Simulation summary

ZnSn4 (Ccce) by PBEsol -> cell volume per atom 24.7 Å3/atom
Nb2RuTe4, (110) film, ≈11-Å-thick layer with the outermost Te substituted by S, indices in the ordered crystal's lattice basis by r2SCAN -> calculated Eg 0.00 eV
PtCu6 (R-3) by r2SCAN -> ΔEf -0.08 eV/atom
Hf6CuGa2 (P-62m), Si at the Ga position, site fraction 1/6 by r2SCAN -> a-axis length 7.674 Å, cell length c 3.400 Å, average nearest-neighbor distance at the 9-coordinate dopant site 2.836 Å, change in average atomic volume -0.557 %
LaTi3O7 (P21/m) by r2SCAN -> a-axis length 6.483 Å, cell parameter along the b axis 3.900 Å, cell length c 10.36 Å
Cs5CuAs2 (R-3m) by BEEF-vdW (remark: doubtful: it includes the strain energy of another functional's geometry) -> ΔEf -0.30 eV/atom
Zr2Zn3 (Fdd2), (100) surface, 4.6 Å film by PET-OMat-S (machine-learned potential) -> surface energy γ 1.37 J/m²
Sc2FePt (P4/mmm) by PBEsol (remark: doubtful) -> ⟨vF⟩ 5.534 10⁵ m/s